SnTa2O6 (Cm) / MPB, on r2SCAN with the gap of HSE06 / minimum pitch between two waveguides at 532 nm 697 nm
Ba3Pb3Ti5GeO18 (Cm) / MPB, on r2SCAN with the gap of HSE06 / minimum pitch between two waveguides at 532 nm 708 nm
Ba8HfTi7O24 (I4mm) / MPB, on r2SCAN with the gap of HSE06 / minimum pitch between two waveguides at 532 nm 721 nm